First-principles data

Q: What does r²SCAN+rVV10 with HSE06 band edges give for RuAl(110) on Ta3N5(011) (pseudobrookite structure)?
A: The φBn is 0.32 eV.

Q: What does r²SCAN+rVV10 with HSE06 band edges give for Fm-3m HfN(100) on Fd-3m Si(111) (remark: this method failed a lab check: a barrier's change between two metals on one substrate)?
A: The φBn is 0.89 eV and the φBp is 0.23 eV.

Q: What does r²SCAN with HSE06 band edges give for PdTe2 on AlN(000-1) (remark: this method failed its lab check)?
A: The φBn is 2.82 eV and the φBp is 2.79 eV.

Task: estimate the r²SCAN+rVV10 with HSE06 band edges result for the interface between Pd(111) and Ta₂O₅(110) (B-type pentoxide type).
Answer: φBn 2.37 eV

Task: estimate the r²SCAN+rVV10 with HSE06 band edges result for a Hf₂Si(101)/ZnSiN₂(010) stack (remark: this method failed a lab check: a barrier's change between two metals on one substrate).
Answer: φBn 2.35 eV and φBp 2.53 eV

Q: What does r²SCAN+rVV10 with HSE06 band edges give for Cmcm ZrSi2(001) on Fm-3m Mg2Si(111) (remark: this method failed a lab check: a barrier's change between two metals on one substrate)?
A: The φBn is 0.40 eV and the φBp is 0.14 eV.

Task: estimate the r²SCAN+rVV10 with HSE06 band edges result for the PtTe₂–antimonene monolayer interface (remark: this method failed a lab check: a barrier's change between two contacts, against spectra).
Answer: φBn 0.882 eV and φBp 0.587 eV

Task: estimate the r²SCAN+rVV10 with HSE06 band edges result for Mo(110) on YAlO3(100) (orthorhombic perovskite structure).
Answer: φBn 2.99 eV

Task: estimate the r²SCAN with HSE06 band edges result for PdSn3 on O-terminated diamond(110) (remark: this method failed its lab check).
Answer: φBn 3.85 eV and φBp 1.45 eV

Q: What does r²SCAN with HSE06 band edges give for Ni2Ga3 on diamond(001) (remark: this method failed its lab check)?
A: The φBn is 4.73 eV and the φBp is 0.57 eV.

Task: estimate the r²SCAN+rVV10 with HSE06 band edges result for the interface between Pt₃Sn(111) and CaSnO₃(001) (orthorhombic perovskite type).
Answer: φBn 1.33 eV

Q: What does r²SCAN with HSE06 band edges give for ScSi on Si(110), with segregated Y (remark: this method failed its lab check)?
A: The φBn is 0.46 eV and the φBp is 0.66 eV.